First-principles data

| Compound | Symmetry | Method | Remark | Energy of mixing from TiRh8 and TiAu8 in the I4/mmm structure [meV/atom] |
|---|---|---|---|---|
| TiRh$_{6}$Au$_{2}$ | Immm | r2SCAN meta-GGA | doubtful | 22.59 |